DD-r2SCANH run on In4GaAl2P7 (Imm2), neutral Al vacancy (site 1 of 2), 28-atom cell finished: computed E_gap (HOMO-LUMO) = 0.000 eV
r2SCAN meta-GGA run on cubic NaSrAs(110) (F-43m, no. 216), 7.6-Å-thick slab finished: E_surf = 0.60 J/m^2
HSE06 hybrid DFT run on rhombohedral Mn2Fe2Co(11-20) (R3m, no. 160), 4.8-Å-thick slab finished: total magnetic moment per atom = 2.72 μB per atom
DFT (PBEsol) run on Ba2AuCu, (11-20)-cut slab, ≈9 Å thick, Au → Pt substitution at the outermost Au sites finished: average distance from each atom to its closest neighbor = 2.799 Å, out-of-plane distance between the outermost atoms = 6.825 Å, minimum distance d_min from a substitution site to any atom in the rest of the slab = 2.489 Å
HSE06 hybrid DFT run on Si3Ge2Sn (I-4m2), neutral Si vacancy (next to 2 Ge and 2 Si), 30-atom cell, from the pure elements (remark: doubtful: it includes the strain energy of another functional's geometry) finished: defect formation energy = 1.29 eV
r2SCAN meta-GGA run on hexagonal HfZr2 (P6/mmm, no. 191) finished: ΔH_f = -0.04 eV atom⁻¹
r2SCAN meta-GGA run on rhombohedral LaNiCu2(11-20) (R3m, no. 160), 8.2-Å-thick slab finished: average distance from each atom to its closest neighbor = 2.461 Å, film thickness (nucleus to nucleus) = 6.482 Å, minimum interatomic distance = 2.350 Å
MS1 run on rhombohedral BaSr2Cu(11-20) (R-3m, no. 166), 10.9-Å-thick slab (remark: doubtful: it includes the strain energy of another functional's geometry) finished: E_surf = 0.45 J/m^2
r2SCAN meta-GGA run on monoclinic Ga3AlP2Sb2 (Pm, no. 6), neutral Ga monovacancy (V_Ga) (site 1 of 3), 32-atom supercell, referenced to the pure elements finished: defect formation energy = 2.33 eV
r2SCAN meta-GGA run on YAu2In, (110)-cut slab, with a thickness of about 7 Å finished: density of states N(E) averaged over approximately E_F ± 0.2 eV = 0.459 states/eV per atom
r2SCAN+D3(BJ)-ATM run on rhodium(III) bromide, two-dimensional crystal finished: electron affinity = 4.60 eV
r2SCAN meta-GGA run on trigonal Hf8C3N3S2 (P-3m1, no. 164) finished: lattice constant a = 3.300 Å, lattice parameter c = 22.53 Å
r2SCAN meta-GGA run on monoclinic TiNi2Te3 (P2_1/m, no. 11), neutral Te monovacancy (V_Te) (next to 3 Ni and 1 Ti), 24-atom supercell finished: density of states N(E) averaged over approximately E_F ± 0.4 eV = 0.745 states/eV per atom
r2SCAN meta-GGA run on cubic Ba3Bi4O12 (Im-3, no. 204), neutral O monovacancy (V_O), 38-atom supercell, referenced to the pure elements (remark: doubtful: it includes the strain energy of another functional's geometry) finished: defect formation energy = 1.33 eV
DFT (PBEsol) run on monoclinic Mg2AgInS4 (Cm, no. 8) (remark: doubtful) finished: harmonic average of the effective mass of holes over crystal directions = 0.815 m0
HISS run on Mg3Y3Zn2Al, (10-10)-cut slab, roughly 13 angstroms thick, using the ordered phase's crystallographic axes (remark: doubtful: the cells may differ in a second way, such as a distortion that only some of them made, so their differences needn't come from the stated change) finished: electron work function = 3.19 eV